Calculated properties

Task: estimate the r²SCAN result for an O vacancy with 2 N in place of 2 O beside it near the interface of amorphous HfO2 on amorphous SiO2 (0.3 Å deep in a-HfO2, measured from interface 1) (remark: one site in one model; a metastable level in HSE06; involves a charge at which two N have bonded as N2 or its anion; includes a wider rearrangement of the stack; its depth differs with its charge; the same calculation in HSE06 missed its lab check).
Answer: (+2/+1) charge transition level above the VBM of amorphous HfO2 0.47 eV